r²SCAN predicts that a helium interstitial defect in Hf2NaN3 (space group P63/mmc) has a binding energy of one added He atom of -0.86 eV, a volume that one added He atom takes up of 3.2 Å³ and a change of the cell's net moment with one He atom added of 0.00 μB.
r²SCAN gives a helium interstitial defect in HfSc2C2 (space group P-3m1) a binding energy of one added He atom of -1.41 eV, a volume that one added He atom takes up of 4.9 Å³ and a change of the cell's net moment with one He atom added of -1.42 μB.
r²SCAN gives a helium interstitial defect in Ta2HfO7 (space group Pnma) a binding energy of one added He atom of -0.63 eV, a volume that one added He atom takes up of 3.3 Å³ and a change of the cell's net moment with one He atom added of 0.00 μB.
r²SCAN predicts that a helium interstitial defect in AlZr6N (space group R-3) has a binding energy of one added He atom of -2.49 eV, a volume that one added He atom takes up of 6.2 Å³ and a change of the cell's net moment with one He atom added of 0.00 μB.
r²SCAN predicts that a helium interstitial defect in K2SiO3 (space group Cmce) (remark: in a cell of 24 atoms) has a binding energy of one added He atom of -0.41 eV and a volume that one added He atom takes up of 7.0 Å³.
r²SCAN gives a helium interstitial defect in Hf3N4 (space group Cmcm) a binding energy of one added He atom of -2.51 eV, a volume that one added He atom takes up of 9.1 Å³ and a change of the cell's net moment with one He atom added of 0.00 μB.
r²SCAN predicts that interstitial He in KLaVO4 (space group P4/nmm) has a binding energy of one added He atom of -0.45 eV, a volume that one added He atom takes up of 5.5 Å³ and a change of the cell's net moment with one He atom added of 0.00 μB.
r²SCAN gives a helium interstitial defect in HfY2N3 (space group Immm) a binding energy of one added He atom of -2.88 eV, a volume that one added He atom takes up of 5.1 Å³ and a change of the cell's net moment with one He atom added of 0.00 μB.
r²SCAN gives a helium interstitial defect in Ti9C4O2 (space group P-3c1) a binding energy of one added He atom of -2.39 eV and a volume that one added He atom takes up of 3.0 Å³.
r²SCAN predicts that interstitial He in Sc6Hf3C8 (space group P-31m) (remark: in a cell of 17 atoms) has a binding energy of one added He atom of -0.56 eV and a volume that one added He atom takes up of 1.5 Å³.
r²SCAN gives a helium interstitial defect in Hf3Rh4Te4 (space group P-43m) (remark: in a cell of 22 atoms) a binding energy of one added He atom of -0.42 eV and a volume that one added He atom takes up of 2.2 Å³.
r²SCAN predicts that a helium interstitial defect in Ru2SrBaRa2O9 (space group P63/mmc) (remark: in a cell of 30 atoms) has a binding energy of one added He atom of -0.76 eV and a volume that one added He atom takes up of 7.2 Å³.
r²SCAN gives interstitial He in NaLaGd6Zr2N10 (space group P-6m2) a binding energy of one added He atom of -0.69 eV, a volume that one added He atom takes up of 3.3 Å³ and a change of the cell's net moment with one He atom added of 0.00 μB.
r²SCAN gives a helium interstitial defect in GeSiO4 (space group C2221) a binding energy of one added He atom of -0.27 eV, a volume that one added He atom takes up of 14.7 Å³ and a change of the cell's net moment with one He atom added of 0.00 μB.
r²SCAN predicts that a helium interstitial defect in Al4IrScGeSi (space group R3m) has a binding energy of one added He atom of -1.19 eV, a volume that one added He atom takes up of 4.0 Å³ and a change of the cell's net moment with one He atom added of 0.00 μB.
r²SCAN gives a helium interstitial defect in Ga16Ni7Zr6 (space group Fm-3m) (remark: in a cell of 29 atoms) a binding energy of one added He atom of -1.21 eV and a volume that one added He atom takes up of 6.4 Å³.